compound & space group & case & functional & remark & result \\
\hline
Hf2TiInC & P2/m & Pb substituting for In, 1 in 6 & MS1 & - & D(E) averaged from about 0.4 eV below to about 0.4 eV above E_F 0.620 states/eV per atom \\
tetragonal ditantalum silicide & I4/mcm & - & DFT-PBEsol & - & D(E) averaged from about 0.4 eV below to about 0.4 eV above E_F 0.594 states/eV per atom \\
Mg3ZrIr4 & P4/mmm & neutral Mg vacancy (site 3 of 3), 32-atom cell & DFT-HSE06 & - & D(E) averaged from about 0.4 eV below to about 0.4 eV above E_F 0.328 states/eV per atom \\
A15 Nb₃Rh & - & Zr_Nb center, site fraction 1/24 & r²SCAN+SOC & - & D(E) averaged from about 0.4 eV below to about 0.4 eV above E_F 0.783 states/eV per atom \\
monoclinic Nb₂W₂S₃Se₅ & Pm & P_Se center (site 1 of 5), site fraction 1/10 & HSE06+D3(BJ) & - & D(E) averaged from about 0.4 eV below to about 0.4 eV above E_F 0.308 states/eV per atom \\
tetragonal LaAl₂Si₂ & I4/mmm & V_Al× center, cell size N_atoms = 45 & HISS & - & D(E) averaged from about 0.4 eV below to about 0.4 eV above E_F 0.343 states/eV per atom \\
cubic Rb₂NbCl₆ & Fm3̄m & S_Cl center, site fraction 1/24 & DFT-r2SCAN & - & D(E) averaged from about 0.4 eV below to about 0.4 eV above E_F 0.696 states/eV per atom \\
Ca2IrAgC & P4/mmm & - & DFT-HSE06 & - & D(E) averaged from about 0.4 eV below to about 0.4 eV above E_F 0.287 states/eV per atom \\
damiaoite (PtIn₂) & - & Ru_Pt center, site fraction 1/8 & MS0 & - & D(E) averaged from about 0.4 eV below to about 0.4 eV above E_F 0.412 states/eV per atom \\
triclinic ZnIn₄Ga₅ & P1 & Li_Ga center (site 1 of 5), site fraction 1/15 & HISS & - & D(E) averaged from about 0.4 eV below to about 0.4 eV above E_F 0.331 states/eV per atom \\
monoclinic HfTiSnSe₆ & Cm & - & rev-vdW-DF2 & - & D(E) averaged from about 0.4 eV below to about 0.4 eV above E_F 0.263 states/eV per atom \\
trigonal Cr₃Ta₂NbC₆ & P3m1 & Cl_C center (site 5 of 6), site fraction 1/24 & DFT-r2SCAN & - & D(E) averaged from about 0.4 eV below to about 0.4 eV above E_F 0.352 states/eV per atom; electron spin polarization in an energy window around E_F 27.07 %; net spin magnetic moment per cell 25.38 Bohr magnetons; maximum atom-resolved spin moment 2.377 Bohr magnetons \\
orthorhombic Ca₄AuGa₃ & Pmm2 & V_Ca× center (next to 4 Au and 3 Ga), cell size N_atoms = 32 & HISS & - & D(E) averaged from about 0.4 eV below to about 0.4 eV above E_F 0.405 states/eV per atom \\
tetragonal CaLa₂SnN & P4/mmm & V_La× center, cell size N_atoms = 30 & r²SCAN-L & - & D(E) averaged from about 0.4 eV below to about 0.4 eV above E_F 0.363 states/eV per atom \\
copper(II) molybdate-III & - & Zn_Cu center, site fraction 1/4 & DFT-PBEsol & not the ground state & D(E) averaged from about 0.4 eV below to about 0.4 eV above E_F 0.188 states/eV per atom; electron spin polarization in an energy window around E_F -17.72 %; net spin magnetic moment per cell 2.923 Bohr magnetons; maximum atom-resolved spin moment 0.584 Bohr magnetons \\
rhombohedral Sc₂FeCo₃ & R3̄m & - & DFT-HSE06 & - & D(E) averaged from about 0.4 eV below to about 0.4 eV above E_F 0.408 states/eV per atom; electron spin polarization in an energy window around E_F -33.37 %; maximum atom-resolved spin moment 2.915 Bohr magnetons \\
tetragonal TiIrCoAl & P4mm & Ni_Ir center, site fraction 1/8 & DFT-PBEsol & - & D(E) averaged from about 0.4 eV below to about 0.4 eV above E_F 0.719 states/eV per atom \\
tetragonal Ta₂Ru₃Co₃ & P4mm & Ru_Co× center (next to 4 Co, 4 Ru and 4 Ta), cell size N_atoms = 32 & MVS & - & D(E) averaged from about 0.4 eV below to about 0.4 eV above E_F 1.094 states/eV per atom \\
rhombohedral Ca₂LaAl₉ & R3̄m & Hf_Ca center, site fraction 1/8 & DFT-r2SCAN & - & D(E) averaged from about 0.4 eV below to about 0.4 eV above E_F 0.419 states/eV per atom \\
A15 V₃Pt & - & Cu_Pt center, site fraction 1/8 & AM05 & - & D(E) averaged from about 0.4 eV below to about 0.4 eV above E_F 1.246 states/eV per atom \\
tetragonal Nb₄O₅ & P4₂/nmc & Sb_Nb center, site fraction 1/16 & DFT-HSE06 & doubtful: a missing or small moment may come from starting with too little spin, or none & D(E) averaged from about 0.4 eV below to about 0.4 eV above E_F 0.169 states/eV per atom \\
BaLa2Cu & P-3m1 & - & DFT-PBEsol & - & D(E) averaged from about 0.4 eV below to about 0.4 eV above E_F 1.690 states/eV per atom; second-order elastic constant C11 9.35 GPa; second-order elastic constant C12 23.69 GPa; second-order elastic constant C13 17.21 GPa; second-order elastic constant C33 27.92 GPa; second-order elastic constant C44 7.30 GPa \\
hexagonal Nb₃S₄ & P6₃/m & C_S center (4-fold site), with 12.5% carbon & DFT-r2SCAN & - & D(E) averaged from about 0.4 eV below to about 0.4 eV above E_F 0.389 states/eV per atom \\
tetragonal MnFe₂PtNi₁₂ & I4/mmm & V_Fe× center, cell size N_atoms = 32 & DFT-PBEsol & - & D(E) averaged from about 0.4 eV below to about 0.4 eV above E_F 1.126 states/eV per atom; electron spin polarization in an energy window around E_F -37.85 %; net spin magnetic moment per cell 30.57 Bohr magnetons; maximum atom-resolved spin moment 3.384 Bohr magnetons \\
eta-Ti₄Cu₂O & - & Hf_Ti center (6-fold site), site fraction 1/16 & DFT-r2SCAN & - & D(E) averaged from about 0.4 eV below to about 0.4 eV above E_F 0.614 states/eV per atom; electron spin polarization in an energy window around E_F -19.85 %; net spin magnetic moment per cell 8.797 Bohr magnetons; maximum atom-resolved spin moment 0.428 Bohr magnetons \\
orthorhombic Sr₂AuAg₃Al₄ & C222 & Sn_Al center (site 2 of 3), site fraction 1/12 & mBEEF & - & D(E) averaged from about 0.4 eV below to about 0.4 eV above E_F 0.433 states/eV per atom \\
tetragonal Ti₂Rh₂CoCuAl₂ & P4̄m2 & Ir_Co center, site fraction 1/4 & DFT-PBEsol & - & D(E) averaged from about 0.4 eV below to about 0.4 eV above E_F 0.578 states/eV per atom; electron spin polarization in an energy window around E_F 15.14 %; net spin magnetic moment per cell 4.517 Bohr magnetons; maximum atom-resolved spin moment 1.258 Bohr magnetons \\
Si6C5Ge & Pm & - & DFT (LDA) & - & D(E) averaged from about 0.4 eV below to about 0.4 eV above E_F 0.080 states/eV per atom \\
monoclinic LuCo₃ & C2/m & Ni_Co center (site 2 of 3), site fraction 1/27 & DFT-PBEsol & - & D(E) averaged from about 0.4 eV below to about 0.4 eV above E_F 1.285 states/eV per atom; electron spin polarization in an energy window around E_F -54.47 %; net spin magnetic moment per cell 30.5 Bohr magnetons; maximum atom-resolved spin moment 1.477 Bohr magnetons \\
cubic dinickel boride & Fm3̄m & V_Ni× center, cell size N_atoms = 24 & DFT-r2SCAN & - & D(E) averaged from about 0.4 eV below to about 0.4 eV above E_F 0.345 states/eV per atom \\
tetragonal La₂Co₃RuGe₄ & P4̄m2 & V_Co× center (site 2 of 3), cell size N_atoms = 30 & optPBE-vdW & - & D(E) averaged from about 0.4 eV below to about 0.4 eV above E_F 0.685 states/eV per atom; electron spin polarization in an energy window around E_F 5.87 %; maximum atom-resolved spin moment 0.496 Bohr magnetons \\
monoclinic Au₅Ga₂Ge₂ & C2/m & - & HISS & - & D(E) averaged from about 0.4 eV below to about 0.4 eV above E_F 0.291 states/eV per atom \\